- InSnBr4 (C2/m): DD-r2SCANH with spin-orbit coupling calculated energy gap 2.93 eV
- PbB2O4 (Ama2), (100) facet: r2SCAN surface energy 0.32 J m-2